Calculated properties

We ran GGA-PBEsol on Pb at the Ag position (Pb_Ag) in Ag₃Te (space group Pm-3m) (1-in-24 replacement) (remark: doubtful) and found that its substitution energy E_sub is 0.46 eV. We ran SOGGA on O at the N position (O_N) in LiUN₂ (space group I4₁/amd) (1-in-16 replacement) (remark: doubtful: it includes the strain energy of another functional's geometry) and found that its substitution energy E_sub is -2.33 eV. We ran r²SCAN+D3(BJ)-ATM on Te substituting for Sb in Al5AsSb4 (space group I-4) (1 in 16) (remark: doubtful) and found that its substitution energy E_sub is 0.63 eV. We ran r²SCAN+SOC on Nb at the Pd position (Nb_Pd) in L12 PdCu₃ (1-in-8 replacement) (remark: doubtful: it includes the strain energy of another functional's geometry) and found that its substitution energy E_sub is 1.48 eV. When Ge substituting for Bi in BiInO3 (space group R3c) (1 in 8) is calculated with AM05 (remark: doubtful: it includes the strain energy of another functional's geometry), the substitution energy E_sub is 1.02 eV. When vanadium at the Ti position (site 2 of 2) in Ti₄GaC₂Se (space group P-6m2) (1-in-16 replacement) is calculated with r²SCAN, the substitution energy E_sub is 0.67 eV. When Pd at the Ni position (Pd_Ni) (site 1 of 3) in TaNi₇ (space group P-6m2) (1-in-21 replacement) is calculated with MACE-MPA-0 (machine-learned potential), the substitution energy E_sub is -0.09 eV. When O at the N position (O_N) in V₃AsN (space group Cmcm) (1-in-6 replacement) is calculated with mBEEF (remark: doubtful: it includes the strain energy of another functional's geometry), the substitution energy E_sub is -0.98 eV. We ran HSE on Sn at the In position (Sn_In) in ordered In₀.₄Al₀.₆Sb (space group Cm) (1-in-6 replacement) (remark: doubtful: it includes the strain energy of another functional's geometry) and found that its substitution energy E_sub is 1.27 eV. When Hf substituting for Gd in Gd2SnS5 (space group Pbam) (1 in 8) is calculated with MACE-MPA-0 (machine-learned potential), the substitution energy E_sub is 1.53 eV. When P at the C position (P_C) (next to 3 Mo and 3 Ti) in TiMo₃C₂N₂ (space group P3m1) (1-in-8 replacement) is calculated with PET-OMat-S (machine-learned potential), the substitution energy E_sub is 0.11 eV. When Pd substituting for Ru (site 1 of 2) in Ru3Rh2CoAl6 (space group C2/m) (1 in 6) is calculated with PET-MAD-S 1.6 (machine-learned potential), the substitution energy E_sub is -0.51 eV. When Ge substituting for As in rock-salt InAs (space group Fm-3m) (1 in 16) is calculated with GGA-PBEsol, the substitution energy E_sub is 0.52 eV. We ran HSE on C at the N position (C_N) (site 2 of 2) in TaCrN (space group P31m) (1-in-9 replacement) and found that its substitution energy E_sub is 0.79 eV. When La substituting for Sc (next to 10 Cu and 8 Ni) in Sc2Ni5Cu5 (space group Pmmm) (1 in 4) is calculated with HSE (remark: doubtful: it includes the strain energy of another functional's geometry), the substitution energy E_sub is -0.41 eV. When I at the Se position (I_Se) (site 1 of 2) in BeCdSe₂ (space group Pna2₁) (1-in-16 replacement) is calculated with PET-OMat-S (machine-learned potential), the substitution energy E_sub is 1.37 eV.